Simulation summary

ZB GaAs, gold dopant on a gallium site, charge +1, spin 3/2, about C3v symmetry, nucleus: As with 4 Ga at 2.45 to 2.46 Å, 6.21 Å from the atom with the most spin, mean of 3 alike | PBEsol on HSE06 geometries (remark: the ground state is unsure; not a gapped ground state in this method; rough, as it's sensitive to the k-mesh) | ⁷⁵As nuclear quadrupole coupling constant: 16.4 MHz